First-principles data

With r2SCAN+rVV10, we obtain for PbSe(100) (Fm$\bar{3}$m) deposited on As$_{2}$Te$_{3}$(201) (C2/m), lattice match 2 an ideal work of separation (W$_{sep}$) of 0.303 J/m², a shortest interatomic distance across the interface of 3.27 angstrom and an interfacial dipole of 0.000603 eV.

Calculations on Mo(100) (Im$\bar{3}$m) deposited on TaRu(110) (P4/mmm), lattice match 4 with r2SCAN+rVV10 yield an ideal work of separation (W$_{sep}$) of 5.56 J/m², a shortest interatomic distance across the interface of 2.57 angstrom and a work function difference (Mo minus TaRu) of -0.491 eV.

Calculations on LiNbO$_{3}$(11$\bar{2}$0) (R3c) deposited on Sr$_{4}$As$_{2}$O(101) (I4/mmm) with r2SCAN+rVV10 yield an ideal work of separation (W$_{sep}$) of 1.17 J/m², a shortest interatomic distance across the interface of 2.40 angstrom and an interfacial dipole of 1.68 eV.

Calculations on ZrRh$_{3}$(110) (Pm$\bar{3}$m) deposited on ScAl$_{3}$N$_{4}$(010) (Cm) [wurtzite (11-20)] with r2SCAN+rVV10 (remark: this method failed a lab check: work of separation) yield an ideal work of separation (W$_{sep}$) of 2.44 J/m².

Calculations on BeF$_{2}$(10$\bar{1}$0) (P3$_{1}$21) deposited on BeSe(110) (F$\bar{4}$3m) with r2SCAN+rVV10 yield an ideal work of separation (W$_{sep}$) of 1.13 J/m², a shortest interatomic distance across the interface of 1.54 angstrom and an interfacial dipole of 0.241 eV.

With r2SCAN+rVV10, we obtain for AlF$_{3}$(01$\bar{1}$2) (R$\bar{3}$c) deposited on Bi$_{2}$Se$_{3}$(0001) (R$\bar{3}$m) an ideal work of separation (W$_{sep}$) of 0.192 J/m², a shortest interatomic distance across the interface of 2.93 angstrom and an interfacial dipole of 0.145 eV.

With r2SCAN+rVV10, we obtain for Pnma BeAl2O4(100) on C2/c CaAl4O7(100) an ideal work of separation (W$_{sep}$) of 2.04 J/m², a shortest interatomic distance across the interface of 1.78 angstrom and an interfacial dipole of 0.995 eV.

Calculations on SrHfO$_{3}$(010) (Pnma) deposited on UO$_{3}$(100) (Pm$\bar{3}$m) with r2SCAN+rVV10 yield an ideal work of separation (W$_{sep}$) of 1.81 J/m², a shortest interatomic distance across the interface of 2.15 angstrom and an interfacial dipole of -3.41 eV.